Calculated properties

hydroxylated (101) face of α-cristobalite SiO2 with 4.9 OH nm⁻² present as single silanols, band of the antisymmetric deformation of CH3 bonded to Si (6 modes per cell) at the reacting site before the step O-SiMe3* + SiH(NMe2)3 → O-SiH(NMe2)2* + SiMe3(NMe2) (earlier: SiMe3(NMe2) binds at O-H and loses NMe2 as HNMe2), cell area 1.6 nm² by rev-vdW-DF2 (remark: such values missed their lab check in r2SCAN+rVV10) → harmonic band position averaged over modes with intensities as weights 1414 cm-1